{"compound": "ordered Ba1.5Ca0.5Pt", "space_group": "C2/m, monoclinic", "method": "r²SCAN+rVV10", "D(E_F) [per eV per atom]": 0.43}
{"compound": "lanthanum magnesium niobium nitride (LaMg2NbN4)", "space_group": "Pmn21, orthorhombic", "method": "DFT (r2SCAN)", "electron m* (∥ a) [m₀]": 0.51, "m_e* along c [m₀]": 0.87, "electron effective mass along b [m₀]": 0.92}
{"compound": "Ba2Rh5As4", "space_group": "Fmmm", "method": "DFT (r2SCAN)", "average Bader volume of Ba [Å^3]": 25.1, "average Bader volume of Rh [Å^3]": 19.2, "average Bader volume of As [Å^3]": 18.9}
{"compound": "Sc-Pt-Al compound ScPt4Al3", "space_group": "R-3m, rhombohedral", "method": "DFT (r2SCAN)", "D(E_F) [per eV per atom]": 0.26}
{"compound": "C22H8I2O2", "space_group": "P21/c, monoclinic", "method": "r²SCAN+rVV10", "average Bader volume of C [Å^3]": 9.7, "average Bader volume of H [Å^3]": 6.0, "average Bader volume of O [Å^3]": 17.4, "average Bader volume of I [Å^3]": 42.6}
{"compound": "Y3Ti3Rh9Si2", "space_group": "P-62m", "method": "DFT (r2SCAN)", "ε_2^inter(3 eV)": 18, "ε_2^inter(5 eV)": 9.6}
{"compound": "In2UBr4F2", "space_group": "C2/m", "method": "r²SCAN+rVV10", "V_zz at the In nucleus [×10²¹ V/m²]": 1.73, "EFG asymmetry (In)": 0.88, "modulus of the indium nuclear quadrupole coupling e²Qq/h [MHz]": 32.3, "highest NQR transition frequency for In [MHz]": 5.03, "V_zz at the Br nucleus [×10²¹ V/m²]": -10.5, "EFG asymmetry (Br)": 0.39}
{"compound": "dinickel boride (Ni2B)", "space_group": "Fm-3m, cubic", "method": "DFT (r2SCAN)", "remark": "metallic, and in good metals electrons carry most of the heat", "B/G": 3.01, "speed of longitudinal sound waves [km/s]": 6.86, "shear-wave speed c_s [km/s]": 3.29, "average elastic wave velocity v_m [km/s]": 3.70, "Debye temperature [K]": 524, "minimum phonon thermal conductivity [W m⁻¹ K⁻¹]": 1.7}
{"compound": "C6H12Cl2HgN4O3", "space_group": "P-1, triclinic", "method": "r²SCAN+rVV10", "2p-projected electron count per N site in the occupied bands": 3.9, "occupied N 2p band centre relative to the VBM [eV]": -5.35, "1s-projected electron count per H site in the occupied bands": 0.6, "occupied H 1s band centre relative to the VBM [eV]": -6.47, "3p-projected electron count per Cl site in the occupied bands": 5.6, "occupied Cl 3p band centre relative to the VBM [eV]": -1.83}
{"compound": "Co-Ga-Al compound CoGaAl2", "space_group": "Cmcm, orthorhombic", "method": "DFT (r2SCAN)", "Co 3d partial density of states at the Fermi level per eV per Co atom": 0.29, "Ga 4s partial density of states at the Fermi level per eV per Ga atom": 0.069, "Ga 4p partial density of states at the Fermi level per eV per Ga atom": 0.085, "Al 3p partial density of states at the Fermi level per eV per Al atom": 0.11}
{"compound": "cesium praseodymium protactinium selenide (Cs2Pr2PaSe6)", "space_group": "C2/m, monoclinic", "method": "r²SCAN+rVV10 shifted to the HSE06 gap", "remark": "4f levels left out", "calculated optical absorption onset relative to E_g [eV]": 0.07, "direct absorption onset at α = 10 μm⁻¹ [eV]": 4.22, "direct optical absorption coefficient α at λ = 589 nm [per μm]": 1.6, "maximum theoretical PV efficiency for a 0.5-micrometer-thick absorber (direct absorption only) [%]": 15.8}
{"compound": "ordered Sr0.5Ca0.5Al", "space_group": "Cmcm, orthorhombic", "method": "DFT (r2SCAN)", "real part of the dielectric constant at a wavelength of 633 nm": -9.1, "ε_2 at 633 nm": 17}
{"compound": "strontium magnesium gold silicide (Sr2MgAu4Si3)", "space_group": "P-4m2, tetragonal", "method": "DFT (r2SCAN)", "shortest Au–Si bond length [Å]": 2.48, "shortest Mg–Au bond length [Å]": 2.64, "shortest Sr–Si bond length [Å]": 3.34}
{"compound": "Mg4Ni2Ga3", "space_group": "C2/m", "method": "DFT (r2SCAN)", "ε_2^inter(3 eV)": 17, "ε_2^inter(5 eV)": 5.4}
{"compound": "Li2PbHgBr6", "space_group": "R3", "method": "r²SCAN+rVV10", "electron eff. mass (ab plane) [m₀]": 2.3, "m_e* along c [m₀]": 2.2}
{"compound": "Ba2SnSe3F2", "space_group": "Pnma, orthorhombic", "method": "r²SCAN+rVV10", "elastic tensor component C11 [GPa]": 84.6, "elastic tensor component C12 [GPa]": 33.1, "elastic tensor component C13 [GPa]": 19.5, "elastic tensor component C22 [GPa]": 72.1, "elastic tensor component C23 [GPa]": 31.6, "elastic tensor component C33 [GPa]": 68.0}